Relaxed structures from a DFT study of a Si dangling bond (backed by three Si, a centre of the Pb family) near the interface of Si4O5N2 on Si(001)

They can include metastable forms and reference structures, such as a clean host or a free molecule. Learned potentials proposed many of the starting structures, and made any amorphous part.

A reaction's end (H6N22O54Si154, charge -1, net moment 1 μB), relaxed in r2SCAN:
236
Lattice="11.5491 0 0 0 11.5491 0 -0.5436 -0.5228 28.8671" pbc="T T T"
O 10.918 7.287 0.158
O 3.313 11.327 0.312
O 0.41 11.351 0.282
Si 10.316 11.41 0.505
Si 9.305 3.835 0.558
O 5.158 6.023 0.584
Si 4.58 7.534 0.647
Si 4.955 11.255 0.622
Si 2.207 3.562 0.666
Si 5.201 3.281 0.825
Si 9.476 7.447 1.006
Si 2.281 7.585 1.01
Si 1.856 11.353 1.111
Si 9.574 1.784 1.802
O 5.573 8.074 1.82
Si 5.482 5.234 2.03
Si 1.805 5.526 2.023
Si 9.568 9.578 1.961
Si 5.498 1.454 2.128
Si 1.85 1.824 2.23
Si 9.392 5.508 2.218
Si 5.55 9.664 2.276
Si 1.83 9.424 2.368
Si 7.599 1.719 3.251
Si 11.365 1.855 3.405
Si 7.403 5.601 3.406
Si 11.414 5.556 3.423
Si 7.631 9.652 3.381
Si 3.663 5.559 3.501
Si 11.355 9.453 3.511
Si 3.712 1.722 3.625
Si 3.703 9.567 3.725
Si 7.509 3.646 4.723
Si 7.516 7.609 4.692
Si 7.599 -0.067 4.81
Si 11.37 7.496 4.806
Si 11.379 11.446 4.78
Si 3.713 3.684 4.908
Si 11.391 3.699 4.852
Si 3.711 7.516 4.863
Si 3.658 11.445 5.044
Si 9.422 7.532 6.125
Si 9.492 -0.108 6.187
Si 1.76 3.682 6.227
Si 5.662 3.672 6.202
Si 9.426 3.699 6.151
Si 1.751 7.534 6.177
Si 5.657 7.559 6.165
Si 1.685 11.433 6.248
Si 5.675 11.426 6.212
Si 5.67 5.63 7.523
Si 9.438 5.63 7.525
Si 1.727 9.472 7.529
Si 5.636 9.48 7.539
Si 9.462 9.476 7.5
Si 1.74 1.781 7.606
Si 5.642 1.768 7.582
Si 9.468 1.794 7.561
Si 1.762 5.628 7.565
Si 3.699 1.756 8.913
Si 7.552 1.761 8.935
Si 11.378 1.782 8.95
Si 3.728 5.637 8.888
Si 7.55 5.637 8.928
Si 11.372 5.634 8.914
Si 3.67 9.494 8.862
Si 7.556 9.487 8.898
Si 11.374 9.485 8.897
Si 3.712 3.693 10.237
Si 3.692 7.585 10.234
Si -0.156 -0.16 10.302
Si 3.68 -0.167 10.273
Si 7.539 -0.163 10.307
Si -0.155 3.703 10.281
Si 7.536 3.694 10.253
Si -0.152 7.586 10.264
Si 7.552 7.582 10.269
Si 1.8 3.68 11.604
Si 5.62 3.698 11.612
Si 9.446 3.658 11.594
Si 1.786 7.547 11.625
Si 9.483 7.615 11.619
Si 5.607 7.664 11.599
Si 1.784 -0.167 11.675
Si 5.586 -0.16 11.655
Si 9.47 -0.154 11.667
Si 9.495 5.621 12.833
Si 5.546 5.702 12.843
Si 1.796 1.78 13.023
Si 5.578 1.768 12.994
Si 9.452 1.771 13.021
Si 1.77 5.59 12.96
Si 1.856 9.446 13.041
Si 5.628 9.527 13.111
Si 9.474 9.504 13.074
Si 7.529 5.785 14.035
Si -0.208 5.435 14.251
Si 3.705 5.665 14.316
Si -0.095 9.385 14.348
Si -0.15 1.747 14.358
Si 7.496 1.748 14.362
Si 3.706 1.803 14.431
Si 3.73 9.475 14.542
Si 7.573 9.624 14.516
Si 7.333 3.873 15.285
Si -0.112 7.362 15.534
Si 0.254 -0.207 15.572
Si 7.531 7.55 15.596
Si 3.612 3.784 15.746
Si 3.683 -0.082 15.841
Si -0.247 3.59 15.831
Si 3.73 7.475 15.87
Si 7.549 -0.002 16.03
H 10.514 -0.254 16.608
Si 9.074 3.862 16.743
Si 5.616 4.448 16.796
Si 9.49 7.098 16.783
Si 5.771 6.799 16.944
Si 1.691 6.851 16.933
Si 1.809 0.558 17.047
Si 1.706 4.337 17.06
Si 5.53 -0.034 17.31
N 9.293 5.434 17.414
Si 9.417 0.038 17.696
O 8.289 2.757 17.774
O 1.353 7.806 18.237
O 5.351 10.123 18.233
N 5.629 1.352 18.432
O 6.041 3.965 18.352
N 9.745 7.645 18.439
O 6.27 6.974 18.509
Si 6.884 2.601 18.607
O 1.957 3.74 18.576
O 9.338 10.246 18.572
O 10.165 1.133 18.651
Si 9.684 6.007 18.953
Si 1.81 -0.032 19.293
O 11.114 5.445 19.47
Si 9.337 8.908 19.487
N 3.526 -0.1 19.626
O 3.384 8.671 19.572
Si 4.391 9.949 19.561
Si 1.774 8.383 19.677
Si 4.503 1.325 19.786
Si 7.097 7.024 19.902
N 1.011 1.506 20.004
Si 1.895 3.047 20.042
N 1.14 9.999 20.022
Si 10.856 1.338 20.133
O 7.402 2.3 20.106
N 8.464 5.903 20.129
N 7.755 8.623 20.08
N 3.461 2.534 20.578
O 1.322 7.12 20.695
O 7.529 -0.315 20.827
Si 0.428 5.71 20.824
O 10.343 9.026 20.805
O 5.369 9.703 20.832
H 6.098 6.755 20.937
O 10.586 -0.002 20.99
O 10.123 2.522 20.966
O 1.308 4.308 20.997
Si 6.969 9.735 21.098
Si 7.019 1.179 21.239
Si -0.108 10.19 21.188
N 5.342 1.161 21.341
Si 8.991 5.646 21.738
N 10.725 5.865 22.035
H 2.876 0.528 22.098
Si 3.856 1.615 22.072
Si 9.201 2.688 22.309
O 8.571 4.171 22.261
O 7.952 1.656 22.474
O 8.088 6.714 22.557
O 7.273 9.287 22.641
O 0.571 10.341 22.668
Si 7.213 7.82 23.331
O 5.63 7.413 23.375
O 3.937 2.053 23.647
O 10.115 2.474 23.612
H 1.255 4.743 23.721
Si 10.947 6.164 23.719
O 10.793 7.751 24.068
Si 1.008 10.887 24.155
H 7.062 4.395 24.332
N 0.851 5.464 24.305
O 3.219 8.094 24.338
O 2.51 -0.064 24.382
O 9.638 5.541 24.468
O 0.036 0.553 24.583
Si 4.697 7.513 24.693
Si 3.579 1.046 24.915
N 7.826 7.751 24.929
Si 10.486 1.668 24.955
N 0.871 9.491 25.134
N 7.1 4.958 25.17
Si 8.375 6.09 25.326
Si 10.9 8.757 25.342
O 4.916 0.278 25.415
O 4.589 6.032 25.384
O 9.783 9.917 25.43
Si 2.189 8.506 25.546
O 9.219 0.925 25.637
N 5.371 8.627 25.819
O 11.047 2.768 25.983
Si 1.344 5.549 25.959
Si 7.051 8.836 26.04
N 7.27 10.557 26.023
O 3.03 1.953 26.138
Si 5.727 5.149 26.172
O 1.805 7.077 26.213
Si 8.899 11.012 26.254
O 2.473 4.47 26.39
Si 5.931 -0.074 26.65
O 10.877 7.913 26.716
O 2.952 9.384 26.656
N 5.095 3.676 26.792
N 8.863 6.159 26.948
Si 3.401 3.29 27.017
N 0 5.254 27.001
Si 4.448 9.108 27.172
O 6.492 1.305 27.293
Si -0.386 3.613 27.349
O 6.292 6.04 27.418
Si 10.456 6.509 27.423
O 7.445 8.386 27.558
O 9.222 10.988 27.844
Si 6.078 2.756 27.928
N 5.099 10.545 27.874
Si 7.623 6.801 27.956
O 0.726 2.842 28.215
O 4.372 7.888 28.21
O 9.879 3.582 28.291
O 7.43 3.452 28.475
H 1.214 7.301 28.522
N 3.195 2.99 28.729

A reaction's end (H6N22O54Si154, charge -1, net moment 1 μB), relaxed in r2SCAN:
236
Lattice="11.5491 0 0 0 11.5491 0 -0.5436 -0.5228 28.8671" pbc="T T T"
O 10.912 7.293 0.16
O 0.402 11.35 0.277
O 3.305 11.326 0.306
Si 10.308 11.419 0.497
Si 9.299 3.841 0.562
O 5.151 6.023 0.582
Si 4.572 7.534 0.642
Si 4.946 11.255 0.622
Si 2.201 3.562 0.661
Si 5.198 3.283 0.827
Si 9.468 7.45 1.005
Si 2.273 7.585 1.008
Si 1.848 11.352 1.108
Si 9.562 1.786 1.802
O 5.56 8.076 1.818
Si 5.473 5.236 2.031
Si 1.792 5.526 2.02
Si 9.552 9.584 1.954
Si 5.485 1.455 2.129
Si 1.838 1.824 2.225
Si 9.377 5.513 2.22
Si 5.535 9.664 2.277
Si 1.818 9.424 2.366
Si 7.584 1.719 3.251
Si 11.353 1.853 3.403
Si 7.388 5.602 3.408
Si 11.4 5.557 3.421
Si 7.615 9.651 3.379
Si 3.649 5.558 3.5
Si 11.339 9.453 3.505
Si 3.696 1.721 3.624
Si 3.688 9.563 3.727
Si 7.486 3.644 4.725
Si 7.494 7.608 4.695
Si 7.581 -0.069 4.81
Si 11.35 7.496 4.805
Si 11.362 11.443 4.779
Si 3.694 3.683 4.91
Si 11.373 3.698 4.85
Si 3.692 7.511 4.867
Si 3.64 11.442 5.044
Si 9.405 3.693 6.148
Si 9.399 7.528 6.124
Si 1.739 3.679 6.229
Si 5.639 3.671 6.21
Si 1.729 7.53 6.179
Si 5.636 7.553 6.173
Si 1.666 11.427 6.249
Si 5.655 11.421 6.215
Si 9.473 11.435 6.185
Si 5.639 5.625 7.541
Si 9.407 5.623 7.519
Si 1.704 9.466 7.532
Si 5.612 9.476 7.543
Si 9.437 9.47 7.498
Si 1.717 1.776 7.604
Si 5.619 1.763 7.586
Si 9.445 1.788 7.557
Si 1.735 5.625 7.569
Si 3.672 1.748 8.915
Si 7.529 1.753 8.936
Si 11.352 1.773 8.947
Si 3.691 5.631 8.909
Si 7.526 5.629 8.936
Si 11.336 5.627 8.906
Si 3.644 9.486 8.869
Si 7.533 9.48 8.901
Si 11.347 9.476 8.896
Si -0.19 -0.169 10.301
Si 3.648 -0.174 10.277
Si 7.518 -0.172 10.31
Si 3.674 3.676 10.251
Si 7.509 3.681 10.262
Si 11.352 3.698 10.273
Si -0.188 7.574 10.259
Si 3.656 7.585 10.255
Si 7.53 7.575 10.275
Si 5.559 -0.172 11.648
Si 9.419 3.645 11.604
Si 1.745 3.669 11.603
Si 5.589 3.68 11.618
Si 1.734 7.539 11.633
Si 5.586 7.646 11.606
Si 9.46 7.605 11.63
Si 1.747 -0.178 11.674
Si 9.444 -0.163 11.679
Si 9.479 5.609 12.839
Si 5.533 5.681 12.852
Si 5.544 1.744 12.998
Si 1.693 1.77 13.014
Si 9.422 1.76 13.04
Si 1.746 5.578 12.96
Si 1.771 9.44 13.053
Si 5.614 9.517 13.103
Si 9.462 9.495 13.087
Si 7.515 5.755 14.047
Si -0.221 5.432 14.256
Si 3.688 5.637 14.315
Si -0.214 1.704 14.43
Si 7.461 1.728 14.377
Si 3.624 1.815 14.367
Si -0.143 9.443 14.435
Si 3.686 9.388 14.482
Si 7.555 9.602 14.515
Si 7.335 3.847 15.313
Si -0.116 7.365 15.527
Si 3.324 -0.138 15.62
Si 7.528 7.529 15.597
Si -0.077 -0.192 15.848
Si -0.253 3.594 15.836
Si 3.596 3.759 15.753
Si 3.718 7.439 15.875
Si 7.738 -0.026 16.035
H 4.745 0.125 16.389
Si 9.09 3.859 16.763
Si 5.609 4.423 16.806
Si 9.498 7.087 16.772
Si 1.676 6.845 16.938
Si 5.773 6.779 16.948
Si 1.722 0.583 17.076
Si 1.699 4.331 17.069
N 9.299 5.434 17.418
Si 5.868 -0.058 17.479
Si 9.775 -0.032 17.487
O 8.337 2.794 17.845
O 1.374 7.817 18.24
O 5.388 10.111 18.227
O 6.028 3.948 18.369
N 9.779 7.639 18.418
N 5.736 1.332 18.506
O 6.287 6.977 18.507
O 9.501 10.247 18.468
O 10.263 1.128 18.571
O 1.978 3.738 18.583
Si 6.941 2.643 18.667
Si 9.71 6.013 18.949
Si 1.849 -0.029 19.31
Si 9.407 8.944 19.422
O 11.137 5.445 19.472
N 3.573 -0.102 19.618
O 3.423 8.666 19.562
Si 4.422 9.942 19.57
Si 1.806 8.381 19.681
Si 4.549 1.314 19.823
Si 7.146 7.075 19.88
N 1.053 1.502 20.018
Si 1.926 3.045 20.049
N 7.81 8.682 20.01
N 1.195 10 20.041
Si 10.884 1.331 20.077
N 8.489 5.931 20.126
O 7.406 2.374 20.185
N 3.5 2.532 20.582
O 1.358 7.115 20.694
O 7.559 -0.281 20.814
Si 0.454 5.71 20.826
O 10.385 9.028 20.768
O 5.422 9.711 20.818
O 10.609 -0.005 20.94
O 10.14 2.507 20.921
H 6.156 6.858 20.936
O 1.336 4.307 21.001
Si 7.029 9.756 21.072
Si -0.082 10.198 21.177
Si 7.049 1.2 21.275
N 5.37 1.153 21.382
Si 9.015 5.653 21.733
N 10.748 5.875 22.034
H 2.896 0.535 22.101
Si 3.877 1.622 22.092
O 8.617 4.168 22.24
Si 9.25 2.685 22.285
O 8.002 1.652 22.5
O 8.102 6.705 22.561
O 7.328 9.283 22.607
O 0.566 10.365 22.668
Si 7.234 7.827 23.319
O 5.644 7.442 23.364
O 10.181 2.474 23.579
O 3.941 2.066 23.662
H 1.247 4.729 23.735
Si 10.96 6.169 23.72
O 10.801 7.755 24.07
Si 1.015 10.894 24.158
H 7.077 4.39 24.33
N 0.861 5.468 24.308
O 3.228 8.098 24.332
O 2.52 -0.06 24.378
O 9.648 5.543 24.463
O 0.055 0.559 24.611
Si 4.709 7.522 24.684
Si 3.582 1.05 24.925
Si 10.496 1.678 24.945
N 7.836 7.758 24.922
N 0.879 9.493 25.128
N 7.109 4.96 25.164
Si 8.383 6.095 25.319
Si 10.907 8.764 25.343
O 4.919 0.282 25.419
O 4.603 6.035 25.365
O 9.79 9.925 25.427
Si 2.198 8.509 25.541
O 9.216 0.933 25.602
N 5.378 8.629 25.817
O 11.025 2.786 25.982
Si 1.349 5.554 25.963
Si 7.059 8.841 26.036
N 7.274 10.563 26.018
O 3.028 1.956 26.145
Si 5.733 5.151 26.163
O 1.812 7.083 26.211
Si 8.902 11.026 26.241
O 2.479 4.477 26.39
O 2.961 9.39 26.648
Si 5.934 -0.073 26.654
O 10.881 7.921 26.718
N 5.097 3.679 26.789
N 8.868 6.165 26.943
Si 3.403 3.295 27.02
N 0.004 5.263 27.005
Si 4.454 9.109 27.171
O 6.494 1.307 27.296
Si -0.389 3.622 27.352
O 6.294 6.045 27.409
Si 10.458 6.517 27.425
O 7.452 8.39 27.552
O 9.226 11.016 27.831
Si 6.079 2.759 27.928
N 5.102 10.544 27.877
Si 7.625 6.803 27.951
O 0.73 2.843 28.202
O 4.369 7.886 28.205
O 9.886 3.596 28.309
O 7.434 3.457 28.465
H 1.209 7.306 28.52
N 3.193 2.994 28.73

A reaction's end (H6N22O54Si154, charge -1, net moment 1 μB), relaxed in r2SCAN:
236
Lattice="11.5491 0 0 0 11.5491 0 -0.5436 -0.5228 28.8671" pbc="T T T"
O 10.921 7.29 0.159
O 3.312 11.331 0.308
O 0.41 11.357 0.276
Si 10.316 11.42 0.496
Si 9.305 3.838 0.56
O 5.154 6.024 0.583
Si 4.578 7.536 0.645
Si 4.954 11.256 0.619
Si 2.203 3.561 0.657
Si 5.2 3.281 0.825
Si 9.479 7.451 1.005
Si 2.28 7.588 1.007
Si 1.855 11.357 1.107
Si 9.569 1.788 1.804
O 5.566 8.077 1.821
Si 5.479 5.236 2.029
Si 1.8 5.528 2.017
Si 9.563 9.585 1.954
Si 5.494 1.455 2.13
Si 1.845 1.828 2.227
Si 9.388 5.513 2.218
Si 5.544 9.668 2.275
Si 1.825 9.429 2.363
Si 7.593 1.725 3.252
Si 11.361 1.86 3.404
Si 7.398 5.607 3.405
Si 11.41 5.563 3.419
Si 7.627 9.657 3.376
Si 3.657 5.564 3.497
Si 11.349 9.46 3.505
Si 3.705 1.729 3.623
Si 3.695 9.573 3.722
Si 7.499 3.653 4.726
Si 7.508 7.615 4.692
Si 7.593 -0.063 4.809
Si 11.362 7.504 4.804
Si 11.372 11.45 4.779
Si 3.705 3.691 4.908
Si 11.385 3.706 4.85
Si 3.702 7.523 4.858
Si 3.649 11.45 5.043
Si 9.415 7.539 6.128
Si 1.677 -0.111 6.249
Si 9.485 -0.104 6.187
Si 1.751 3.69 6.23
Si 5.65 3.681 6.21
Si 9.42 3.705 6.153
Si 1.743 7.543 6.176
Si 5.644 7.571 6.164
Si 5.666 11.43 6.211
Si 5.647 5.646 7.526
Si 9.429 5.637 7.526
Si 1.719 9.478 7.531
Si 5.623 9.488 7.543
Si 9.451 9.482 7.503
Si 1.731 1.788 7.604
Si 5.629 1.771 7.581
Si 9.46 1.799 7.56
Si 1.752 5.639 7.564
Si 3.686 1.757 8.914
Si 7.539 1.768 8.93
Si 11.37 1.788 8.949
Si 3.707 5.649 8.898
Si 11.365 5.645 8.913
Si 7.532 5.66 8.914
Si 3.657 9.499 8.871
Si 7.545 9.498 8.902
Si 11.365 9.49 8.898
Si 3.698 3.692 10.24
Si 7.499 3.714 10.227
Si -0.167 -0.153 10.304
Si 3.667 -0.163 10.285
Si 7.528 -0.153 10.311
Si -0.164 3.711 10.279
Si -0.164 7.595 10.274
Si 3.67 7.598 10.256
Si 7.542 7.593 10.276
Si 9.412 3.704 11.548
Si 1.791 3.675 11.614
Si 5.604 3.699 11.618
Si 9.473 7.633 11.632
Si 5.596 7.667 11.607
Si 1.766 -0.179 11.683
Si 5.575 -0.156 11.659
Si 9.465 -0.142 11.67
Si 1.76 7.563 11.656
Si 9.48 5.631 12.834
Si 5.54 5.703 12.848
Si 1.804 1.767 13.023
Si 5.572 1.768 13.002
Si 9.391 1.83 12.959
Si 1.764 5.587 12.964
Si 1.824 9.46 13.086
Si 5.621 9.529 13.11
Si 9.46 9.52 13.089
Si 7.519 5.781 14.047
Si -0.204 1.93 14.248
Si -0.215 5.406 14.243
Si 3.699 5.67 14.32
Si 7.489 1.738 14.373
Si 3.703 1.794 14.449
Si -0.131 9.362 14.405
Si 3.729 9.47 14.545
Si 7.561 9.632 14.522
H 11.052 0.569 14.984
Si 7.335 3.863 15.292
Si -0.121 7.318 15.532
Si 7.529 7.554 15.599
Si 3.624 3.788 15.749
Si 3.725 -0.099 15.854
Si -0.256 3.604 15.871
Si 3.732 7.475 15.883
Si 7.656 -0.01 16.053
Si -0.023 10.921 16.158
Si 9.066 3.858 16.762
Si 5.628 4.441 16.809
Si 9.484 7.09 16.787
Si 1.69 6.852 16.937
Si 1.781 0.366 17.033
Si 5.777 6.793 16.954
Si 1.724 4.343 17.067
Si 5.596 -0.045 17.317
N 9.284 5.429 17.423
Si 9.689 -0.101 17.547
O 8.313 2.76 17.8
O 1.351 7.801 18.241
O 5.38 10.114 18.234
N 5.657 1.34 18.441
O 6.051 3.95 18.359
N 9.751 7.64 18.436
O 6.276 6.966 18.517
O 10.235 1.084 18.577
Si 6.907 2.592 18.621
O 1.974 3.692 18.559
O 9.315 10.247 18.572
Si 9.691 6.005 18.957
Si 1.836 -0.027 19.315
O 11.126 5.445 19.465
Si 9.343 8.914 19.477
N 3.551 -0.106 19.625
O 3.397 8.667 19.554
Si 4.412 9.939 19.555
Si 1.786 8.384 19.676
Si 4.532 1.315 19.794
Si 7.109 7.018 19.909
N 1.029 1.493 20.005
Si 1.91 3.032 20.043
N 1.161 10.002 20.03
Si 10.861 1.316 20.076
O 7.408 2.301 20.126
N 8.475 5.896 20.133
N 7.768 8.612 20.085
N 3.479 2.524 20.577
O 1.338 7.117 20.693
O 7.536 -0.327 20.838
Si 0.442 5.709 20.82
O 10.359 9.019 20.793
O 5.38 9.687 20.832
O 10.125 2.503 20.911
H 6.109 6.744 20.943
O 10.592 -0.007 20.962
O 1.325 4.305 20.979
Si 6.98 9.724 21.101
Si 7.037 1.168 21.249
Si -0.103 10.191 21.182
N 5.358 1.153 21.353
Si 9.006 5.634 21.739
N 10.74 5.86 22.034
H 2.888 0.523 22.097
Si 3.869 1.609 22.075
Si 9.234 2.668 22.277
O 8.604 4.153 22.251
O 7.983 1.641 22.475
O 8.096 6.694 22.563
O 7.282 9.272 22.643
O 0.563 10.351 22.668
Si 7.222 7.806 23.331
O 5.638 7.401 23.375
O 3.942 2.05 23.648
O 10.165 2.452 23.571
H 1.257 4.731 23.729
Si 10.956 6.159 23.719
O 10.797 7.745 24.068
Si 1.016 10.884 24.155
H 7.076 4.377 24.341
N 0.86 5.461 24.307
O 3.227 8.086 24.337
O 2.521 -0.072 24.377
O 9.648 5.533 24.468
O 0.056 0.55 24.608
Si 4.705 7.507 24.693
Si 3.585 1.041 24.915
Si 10.495 1.667 24.939
N 7.834 7.743 24.93
N 0.879 9.483 25.128
N 7.109 4.951 25.172
Si 8.384 6.083 25.326
Si 10.906 8.754 25.34
O 4.924 0.276 25.414
O 4.597 6.026 25.386
O 9.79 9.915 25.427
Si 2.197 8.5 25.544
O 9.218 0.924 25.605
N 5.379 8.623 25.817
O 11.028 2.778 25.973
Si 1.351 5.546 25.962
Si 7.06 8.832 26.037
N 7.277 10.554 26.02
O 3.034 1.948 26.137
Si 5.734 5.143 26.173
O 1.813 7.074 26.215
Si 8.904 11.016 26.241
O 2.478 4.466 26.388
Si 5.937 -0.078 26.649
O 10.882 7.911 26.715
O 2.96 9.382 26.651
N 5.1 3.671 26.792
N 8.871 6.155 26.949
Si 3.405 3.286 27.015
N 0.006 5.253 27.003
Si 4.455 9.106 27.169
O 6.499 1.301 27.295
Si -0.388 3.612 27.344
O 6.298 6.036 27.419
Si 10.462 6.509 27.424
O 7.453 8.384 27.555
O 9.23 11.008 27.832
Si 6.082 2.751 27.929
N 5.104 10.543 27.873
Si 7.629 6.798 27.955
O 0.729 2.836 28.202
O 4.377 7.887 28.209
O 9.884 3.583 28.298
O 7.434 3.451 28.473
H 1.216 7.309 28.519
N 3.195 2.988 28.727

A reaction's end (H6N22O54Si154, charge -1, net moment 1 μB), relaxed in r2SCAN:
236
Lattice="11.5491 0 0 0 11.5491 0 -0.5436 -0.5228 28.8671" pbc="T T T"
O 10.917 7.292 0.163
O 3.305 11.33 0.306
O 0.402 11.353 0.28
Si 10.308 11.419 0.497
Si 9.301 3.839 0.562
O 5.152 6.023 0.583
Si 4.574 7.533 0.643
Si 4.947 11.256 0.619
Si 2.201 3.559 0.653
Si 5.2 3.282 0.823
Si 9.473 7.45 1.007
Si 2.276 7.586 1.007
Si 1.849 11.355 1.107
Si 9.563 1.787 1.804
O 5.561 8.077 1.82
Si 5.475 5.236 2.03
Si 1.795 5.525 2.014
Si 9.556 9.584 1.955
Si 5.489 1.455 2.128
Si 1.84 1.828 2.224
Si 9.38 5.513 2.221
Si 5.538 9.666 2.275
Si 1.822 9.426 2.364
Si 7.586 1.723 3.253
Si 11.356 1.859 3.402
Si 7.391 5.607 3.408
Si 11.405 5.56 3.417
Si 7.619 9.656 3.378
Si 3.651 5.561 3.497
Si 11.345 9.459 3.503
Si 3.699 1.726 3.621
Si 3.692 9.569 3.726
Si 7.493 3.652 4.727
Si 7.501 7.614 4.694
Si 7.587 -0.064 4.81
Si 11.378 3.705 4.849
Si 11.358 7.502 4.799
Si 11.368 11.448 4.776
Si 3.698 3.688 4.908
Si 3.697 7.517 4.864
Si 3.645 11.449 5.042
Si 9.412 7.54 6.121
Si 1.671 -0.114 6.248
Si 9.482 -0.105 6.184
Si 1.744 3.686 6.229
Si 5.642 3.679 6.211
Si 9.413 3.704 6.152
Si 1.735 7.538 6.178
Si 5.64 7.562 6.173
Si 5.66 11.428 6.214
Si 5.644 5.634 7.541
Si 9.427 5.641 7.517
Si 1.71 9.475 7.53
Si 5.617 9.485 7.544
Si 9.447 9.48 7.5
Si 1.724 1.784 7.604
Si 5.626 1.771 7.584
Si 9.457 1.796 7.557
Si 1.742 5.633 7.566
Si 3.679 1.758 8.912
Si 7.541 1.763 8.928
Si 3.694 5.643 8.906
Si 11.351 5.638 8.912
Si 7.544 5.653 8.919
Si 3.649 9.495 8.867
Si 7.541 9.495 8.899
Si 11.357 9.486 8.899
Si 11.363 1.781 8.951
Si 3.683 3.685 10.248
Si 7.548 3.705 10.231
Si -0.181 -0.158 10.308
Si 3.657 -0.165 10.277
Si 7.526 -0.157 10.31
Si -0.177 3.704 10.281
Si -0.176 7.587 10.269
Si 3.657 7.599 10.259
Si 7.536 7.591 10.274
Si 5.564 -0.156 11.647
Si 1.766 3.665 11.624
Si 5.626 3.734 11.569
Si 9.435 3.652 11.608
Si 9.464 7.615 11.63
Si 5.586 7.675 11.604
Si 1.761 -0.186 11.679
Si 9.451 -0.153 11.683
Si 1.741 7.558 11.655
Si 9.484 5.62 12.838
Si 5.543 5.706 12.841
Si 5.617 1.812 12.926
Si 1.694 1.75 13.032
Si 9.437 1.765 13.049
Si 1.748 5.584 12.967
Si 1.785 9.454 13.083
Si 5.617 9.538 13.111
Si 9.455 9.5 13.084
Si 7.518 5.775 14.043
Si 3.685 2.053 14.235
Si -0.22 5.436 14.261
Si 3.698 5.658 14.306
Si 7.472 1.728 14.381
Si -0.155 9.434 14.431
Si -0.207 1.682 14.463
Si 3.705 9.395 14.514
Si 7.554 9.623 14.519
H 4.067 0.739 15.036
Si 7.331 3.86 15.288
Si -0.129 7.364 15.54
Si 7.522 7.544 15.596
Si -0.267 3.594 15.835
Si 3.602 3.814 15.784
Si -0.128 -0.232 15.869
Si 3.719 7.441 15.882
Si 7.616 -0.026 16.061
Si 3.636 11.112 16.115
Si 9.068 3.853 16.754
Si 5.633 4.437 16.805
Si 9.48 7.081 16.781
Si 1.671 6.854 16.942
Si 1.754 0.388 17.048
Si 5.776 6.788 16.956
Si 1.674 4.346 17.074
Si 5.61 -0.115 17.388
N 9.282 5.423 17.421
Si 9.694 -0.045 17.488
O 8.303 2.752 17.786
O 1.38 7.811 18.252
N 5.657 1.319 18.442
O 6.037 3.932 18.352
N 9.752 7.631 18.426
O 5.457 10.071 18.351
O 6.281 6.962 18.516
O 9.441 10.234 18.476
O 10.231 1.11 18.561
Si 6.903 2.58 18.612
O 1.955 3.706 18.565
Si 9.691 6.003 18.955
Si 1.843 -0.038 19.315
Si 9.369 8.934 19.435
O 11.124 5.442 19.469
N 3.561 -0.124 19.635
O 3.414 8.65 19.619
Si 4.429 9.921 19.631
Si 1.798 8.378 19.698
Si 4.529 1.308 19.794
Si 7.127 7.051 19.898
N 1.029 1.488 20.003
Si 1.905 3.028 20.041
N 7.785 8.653 20.044
N 1.173 9.998 20.038
Si 10.86 1.319 20.062
O 7.404 2.306 20.119
N 8.476 5.912 20.133
N 3.476 2.52 20.571
O 1.337 7.109 20.702
O 7.544 -0.314 20.827
Si 0.439 5.701 20.825
O 10.364 9.024 20.77
O 10.584 -0.009 20.937
O 10.126 2.503 20.907
H 6.133 6.812 20.945
O 5.392 9.684 20.915
O 1.322 4.298 20.987
Si 7.007 9.733 21.106
Si 7.037 1.176 21.246
Si -0.104 10.195 21.174
N 5.359 1.156 21.352
Si 9.006 5.636 21.737
N 10.739 5.859 22.037
H 2.89 0.522 22.095
Si 3.869 1.611 22.074
O 8.605 4.153 22.242
Si 9.237 2.669 22.273
O 7.982 1.647 22.472
O 8.098 6.688 22.572
O 7.344 9.271 22.638
O 0.548 10.364 22.666
Si 7.238 7.812 23.334
O 5.648 7.429 23.371
O 3.94 2.052 23.647
O 10.166 2.451 23.567
H 1.262 4.736 23.728
Si 10.955 6.157 23.721
O 10.793 7.743 24.07
Si 1.009 10.888 24.154
H 7.081 4.375 24.34
N 0.86 5.461 24.308
O 3.229 8.09 24.333
O 2.516 -0.069 24.373
O 9.649 5.529 24.473
O 0.054 0.554 24.618
Si 4.71 7.514 24.687
Si 3.581 1.042 24.913
Si 10.489 1.67 24.94
N 7.837 7.743 24.936
N 0.877 9.483 25.122
N 7.111 4.948 25.172
Si 8.385 6.081 25.329
Si 10.904 8.754 25.34
O 4.918 0.275 25.413
O 4.603 6.029 25.371
O 9.789 9.917 25.429
Si 2.196 8.503 25.538
O 9.211 0.925 25.602
N 5.378 8.623 25.819
O 11.011 2.785 25.974
Si 1.35 5.549 25.962
Si 7.059 8.832 26.041
N 7.273 10.554 26.021
O 3.031 1.951 26.134
Si 5.733 5.145 26.167
O 1.812 7.077 26.212
Si 8.901 11.018 26.241
O 2.48 4.471 26.389
Si 5.933 -0.078 26.649
O 2.958 9.385 26.646
O 10.88 7.914 26.718
N 5.098 3.673 26.789
Si 3.404 3.288 27.013
N 0.005 5.257 27.005
N 8.869 6.154 26.953
Si 4.451 9.106 27.169
O 6.494 1.301 27.293
Si -0.39 3.616 27.346
O 6.294 6.038 27.415
Si 10.46 6.511 27.427
O 7.45 8.384 27.559
O 9.226 11.011 27.831
Si 6.081 2.753 27.925
N 5.099 10.542 27.874
Si 7.626 6.797 27.956
O 0.732 2.835 28.193
O 4.37 7.886 28.207
O 9.892 3.59 28.314
O 7.437 3.45 28.464
H 1.214 7.309 28.519
N 3.195 2.988 28.725
